Computed values

According to r²SCAN, Sc2AlN [C2/c] has a Drude plasma energy ħΩ_p of 2.25 eV, a Fermi-surface rms average of v_F of 3.14 ×10⁵ m/s, a ρλ of 32.6 ×10⁻¹⁶ Ω m², a plasma frequency along the direction where it is lowest of 1.19 eV, a max. plasma freq. of 2.65 eV and a resistivity × MFP along the best axis of 24.1 ×10⁻¹⁶ Ω m².
According to r²SCAN, Nb6FeAl2 [P-62m] has a Drude plasma energy ħΩ_p of 3.64 eV, a Fermi-surface rms average of v_F of 3.81 ×10⁵ m/s, a ρλ of 14.8 ×10⁻¹⁶ Ω m², a plasma frequency along the direction where it is lowest of 2.26 eV, a max. plasma freq. of 5.44 eV and a resistivity × MFP along the best axis of 6.86 ×10⁻¹⁶ Ω m².
At the r²SCAN+U level, Ba3NiIr2O9 [P63/mmc] shows a Drude plasma energy ħΩ_p of 1.13 eV, a Fermi-surface rms average of v_F of 1.18 ×10⁵ m/s, a ρλ of 52.5 ×10⁻¹⁶ Ω m², a plasma frequency along the direction where it is lowest of 0.56 eV, a max. plasma freq. of 1.79 eV and a resistivity × MFP along the best axis of 22.6 ×10⁻¹⁶ Ω m².
According to r²SCAN, BaRhZn4 [Pmma] has a Drude plasma energy ħΩ_p of 3.79 eV, a Fermi-surface rms average of v_F of 4.71 ×10⁵ m/s, a ρλ of 17.8 ×10⁻¹⁶ Ω m², a plasma frequency along the direction where it is lowest of 2.95 eV, a max. plasma freq. of 4.38 eV and a resistivity × MFP along the best axis of 14.3 ×10⁻¹⁶ Ω m².
According to r²SCAN+U, RbSrPu2I8 [P2/m] has a Drude plasma energy ħΩ_p of 0.33 eV, a Fermi-surface rms average of v_F of 0.65 ×10⁵ m/s, a ρλ of 315 ×10⁻¹⁶ Ω m², a plasma frequency along the direction where it is lowest of 0.02 eV, a max. plasma freq. of 0.56 eV and a resistivity × MFP along the best axis of 107 ×10⁻¹⁶ Ω m².
At the r²SCAN level, Sc4Rh3Ga [P4/mmm] shows a Drude plasma energy ħΩ_p of 3.77 eV, a Fermi-surface rms average of v_F of 5.20 ×10⁵ m/s, a ρλ of 19.0 ×10⁻¹⁶ Ω m², a plasma frequency along the direction where it is lowest of 3.76 eV, a max. plasma freq. of 3.80 eV and a resistivity × MFP along the best axis of 18.1 ×10⁻¹⁶ Ω m².
According to r²SCAN, BaSrAuGe3 [Fmmm] has a Drude plasma energy ħΩ_p of 1.62 eV, a Fermi-surface rms average of v_F of 3.79 ×10⁵ m/s, a ρλ of 82.6 ×10⁻¹⁶ Ω m², a plasma frequency along the direction where it is lowest of 1.11 eV, a max. plasma freq. of 2.13 eV and a resistivity × MFP along the best axis of 48.8 ×10⁻¹⁶ Ω m².
According to r²SCAN, Mg2AgAu2 [C2/m] has a Drude plasma energy ħΩ_p of 7.58 eV, a Fermi-surface rms average of v_F of 12.2 ×10⁵ m/s, a ρλ of 10.8 ×10⁻¹⁶ Ω m², a plasma frequency along the direction where it is lowest of 6.88 eV, a max. plasma freq. of 8.12 eV and a resistivity × MFP along the best axis of 9.73 ×10⁻¹⁶ Ω m².
At the r²SCAN level, HfZr2Sn [P4/mmm] shows a Drude plasma energy ħΩ_p of 3.74 eV, a Fermi-surface rms average of v_F of 3.62 ×10⁵ m/s, a ρλ of 13.7 ×10⁻¹⁶ Ω m², a plasma frequency along the direction where it is lowest of 3.69 eV, a max. plasma freq. of 3.84 eV and a resistivity × MFP along the best axis of 13.1 ×10⁻¹⁶ Ω m².
According to r²SCAN+rVV10, Y2Ti2O5Te2 [I4/mmm] has a Drude plasma energy ħΩ_p of 1.38 eV, a Fermi-surface rms average of v_F of 2.75 ×10⁵ m/s, a ρλ of 75.6 ×10⁻¹⁶ Ω m², a plasma frequency along the direction where it is lowest of 0.05 eV, a max. plasma freq. of 1.70 eV and a resistivity × MFP along the best axis of 50.5 ×10⁻¹⁶ Ω m².
According to r²SCAN, Ti6MnTe2 [P-62m] has a Drude plasma energy ħΩ_p of 2.23 eV, a Fermi-surface rms average of v_F of 2.26 ×10⁵ m/s, a ρλ of 23.7 ×10⁻¹⁶ Ω m², a plasma frequency along the direction where it is lowest of 1.54 eV, a max. plasma freq. of 3.19 eV and a resistivity × MFP along the best axis of 12.2 ×10⁻¹⁶ Ω m².
At the r²SCAN level, layered perovskite Sr2IrO4 shows a Drude plasma energy ħΩ_p of 2.30 eV, a Fermi-surface rms average of v_F of 2.95 ×10⁵ m/s, a ρλ of 30.2 ×10⁻¹⁶ Ω m², a plasma frequency along the direction where it is lowest of 0.20 eV, a max. plasma freq. of 2.81 eV and a resistivity × MFP along the best axis of 20.2 ×10⁻¹⁶ Ω m².
At the r²SCAN level, Am2O2(SO4) [C2/c] shows a Drude plasma energy ħΩ_p of 0.34 eV, a Fermi-surface rms average of v_F of 0.76 ×10⁵ m/s, a ρλ of 351 ×10⁻¹⁶ Ω m², a plasma frequency along the direction where it is lowest of 0.11 eV, a max. plasma freq. of 0.46 eV and a resistivity × MFP along the best axis of 194 ×10⁻¹⁶ Ω m².
According to r²SCAN, La2Ir3Ge5 [Ibam] has a Drude plasma energy ħΩ_p of 2.39 eV, a Fermi-surface rms average of v_F of 3.50 ×10⁵ m/s, a ρλ of 33.6 ×10⁻¹⁶ Ω m², a plasma frequency along the direction where it is lowest of 2.25 eV, a max. plasma freq. of 2.57 eV and a resistivity × MFP along the best axis of 30.6 ×10⁻¹⁶ Ω m².
At the r²SCAN level, La2IrZn7 [P-4m2] shows a Drude plasma energy ħΩ_p of 4.05 eV, a Fermi-surface rms average of v_F of 4.85 ×10⁵ m/s, a ρλ of 15.5 ×10⁻¹⁶ Ω m², a plasma frequency along the direction where it is lowest of 2.54 eV, a max. plasma freq. of 4.62 eV and a resistivity × MFP along the best axis of 12.2 ×10⁻¹⁶ Ω m².
At the r²SCAN level, RbIrCdIn2 [P4/mmm] shows a Drude plasma energy ħΩ_p of 2.20 eV, a Fermi-surface rms average of v_F of 5.12 ×10⁵ m/s, a ρλ of 62.4 ×10⁻¹⁶ Ω m², a plasma frequency along the direction where it is lowest of 2.16 eV, a max. plasma freq. of 2.27 eV and a resistivity × MFP along the best axis of 61.7 ×10⁻¹⁶ Ω m².
According to r²SCAN, PtCu2Au3 [C2/m] has a Drude plasma energy ħΩ_p of 5.69 eV, a Fermi-surface rms average of v_F of 7.79 ×10⁵ m/s, a ρλ of 12.8 ×10⁻¹⁶ Ω m², a plasma frequency along the direction where it is lowest of 5.49 eV, a max. plasma freq. of 5.94 eV and a resistivity × MFP along the best axis of 11.4 ×10⁻¹⁶ Ω m².
According to r²SCAN, TlAgO2 [R-3m] has a Drude plasma energy ħΩ_p of 1.20 eV, a Fermi-surface rms average of v_F of 2.41 ×10⁵ m/s, a ρλ of 133 ×10⁻¹⁶ Ω m², a plasma frequency along the direction where it is lowest of 1.19 eV, a max. plasma freq. of 1.20 eV and a resistivity × MFP along the best axis of 127 ×10⁻¹⁶ Ω m².
At the r²SCAN level, Ta4Nb5Pd2 [P-1] shows a Drude plasma energy ħΩ_p of 3.53 eV, a Fermi-surface rms average of v_F of 3.20 ×10⁵ m/s, a ρλ of 13.8 ×10⁻¹⁶ Ω m², a plasma frequency along the direction where it is lowest of 3.08 eV, a max. plasma freq. of 4.08 eV and a resistivity × MFP along the best axis of 10.7 ×10⁻¹⁶ Ω m².
At the r²SCAN level, Sr2Ir2Ga2B [C2/m] shows a Drude plasma energy ħΩ_p of 3.17 eV, a Fermi-surface rms average of v_F of 4.34 ×10⁵ m/s, a ρλ of 23.1 ×10⁻¹⁶ Ω m², a plasma frequency along the direction where it is lowest of 2.37 eV, a max. plasma freq. of 3.68 eV and a resistivity × MFP along the best axis of 17.7 ×10⁻¹⁶ Ω m².
At the r²SCAN level, Mg2NiCu4Zn [P4/mmm] shows a Drude plasma energy ħΩ_p of 6.78 eV, a Fermi-surface rms average of v_F of 8.14 ×10⁵ m/s, a ρλ of 8.95 ×10⁻¹⁶ Ω m², a plasma frequency along the direction where it is lowest of 6.65 eV, a max. plasma freq. of 6.85 eV and a resistivity × MFP along the best axis of 8.84 ×10⁻¹⁶ Ω m².
According to r²SCAN, Sc6Mg2Co [Amm2] has a Drude plasma energy ħΩ_p of 1.73 eV, a Fermi-surface rms average of v_F of 1.74 ×10⁵ m/s, a ρλ of 31.3 ×10⁻¹⁶ Ω m², a plasma frequency along the direction where it is lowest of 1.35 eV, a max. plasma freq. of 2.18 eV and a resistivity × MFP along the best axis of 19.7 ×10⁻¹⁶ Ω m².
At the r²SCAN+rVV10 level, La2Sc2Sb2P [I4/mmm] shows a Drude plasma energy ħΩ_p of 2.77 eV, a Fermi-surface rms average of v_F of 3.14 ×10⁵ m/s, a ρλ of 21.7 ×10⁻¹⁶ Ω m², a plasma frequency along the direction where it is lowest of 2.31 eV, a max. plasma freq. of 2.97 eV and a resistivity × MFP along the best axis of 19.2 ×10⁻¹⁶ Ω m².
At the r²SCAN level, NbV4N2 [C2/m] shows a Drude plasma energy ħΩ_p of 4.14 eV, a Fermi-surface rms average of v_F of 3.34 ×10⁵ m/s, a ρλ of 10.4 ×10⁻¹⁶ Ω m², a plasma frequency along the direction where it is lowest of 3.42 eV, a max. plasma freq. of 4.67 eV and a resistivity × MFP along the best axis of 8.70 ×10⁻¹⁶ Ω m².
According to r²SCAN, TiTaZn2 [P4/mmm] has a Drude plasma energy ħΩ_p of 5.17 eV, a Fermi-surface rms average of v_F of 6.07 ×10⁵ m/s, a ρλ of 11.6 ×10⁻¹⁶ Ω m², a plasma frequency along the direction where it is lowest of 3.69 eV, a max. plasma freq. of 5.76 eV and a resistivity × MFP along the best axis of 9.37 ×10⁻¹⁶ Ω m².
According to r²SCAN, Mg8PtZn2 [C2/m] has a Drude plasma energy ħΩ_p of 5.86 eV, a Fermi-surface rms average of v_F of 9.41 ×10⁵ m/s, a ρλ of 14.3 ×10⁻¹⁶ Ω m², a plasma frequency along the direction where it is lowest of 5.49 eV, a max. plasma freq. of 6.31 eV and a resistivity × MFP along the best axis of 12.1 ×10⁻¹⁶ Ω m².
At the r²SCAN level, Pt4Cu7 [P-1] shows a Drude plasma energy ħΩ_p of 4.61 eV, a Fermi-surface rms average of v_F of 4.74 ×10⁵ m/s, a ρλ of 12.2 ×10⁻¹⁶ Ω m², a plasma frequency along the direction where it is lowest of 4.29 eV, a max. plasma freq. of 4.89 eV and a resistivity × MFP along the best axis of 11.0 ×10⁻¹⁶ Ω m².
According to r²SCAN, CeRu4B4 [I41/acd] has a Drude plasma energy ħΩ_p of 1.16 eV, a Fermi-surface rms average of v_F of 2.08 ×10⁵ m/s, a ρλ of 91.1 ×10⁻¹⁶ Ω m², a plasma frequency along the direction where it is lowest of 1.04 eV, a max. plasma freq. of 1.38 eV and a resistivity × MFP along the best axis of 81.8 ×10⁻¹⁶ Ω m².
According to r²SCAN, Ca3NiAl3Sn2 [P-62m] has a Drude plasma energy ħΩ_p of 3.30 eV, a Fermi-surface rms average of v_F of 5.48 ×10⁵ m/s, a ρλ of 26.8 ×10⁻¹⁶ Ω m², a plasma frequency along the direction where it is lowest of 2.93 eV, a max. plasma freq. of 3.47 eV and a resistivity × MFP along the best axis of 25.3 ×10⁻¹⁶ Ω m².
According to r²SCAN, ordered Hf0.5Zr0.5As [P63mc] has a Drude plasma energy ħΩ_p of 2.97 eV, a Fermi-surface rms average of v_F of 4.54 ×10⁵ m/s, a ρλ of 27.8 ×10⁻¹⁶ Ω m², a plasma frequency along the direction where it is lowest of 2.28 eV, a max. plasma freq. of 3.26 eV and a resistivity × MFP along the best axis of 23.9 ×10⁻¹⁶ Ω m².
At the r²SCAN level, Hf3Ti3CoTe2 [P-62m] shows a Drude plasma energy ħΩ_p of 2.41 eV, a Fermi-surface rms average of v_F of 2.74 ×10⁵ m/s, a ρλ of 24.4 ×10⁻¹⁶ Ω m², a plasma frequency along the direction where it is lowest of 1.25 eV, a max. plasma freq. of 3.78 eV and a resistivity × MFP along the best axis of 10.2 ×10⁻¹⁶ Ω m².
At the r²SCAN level, Ti4SnC2P [P-6m2] shows a Drude plasma energy ħΩ_p of 3.02 eV, a Fermi-surface rms average of v_F of 4.12 ×10⁵ m/s, a ρλ of 22.8 ×10⁻¹⁶ Ω m², a plasma frequency along the direction where it is lowest of 1.78 eV, a max. plasma freq. of 3.48 eV and a resistivity × MFP along the best axis of 17.3 ×10⁻¹⁶ Ω m².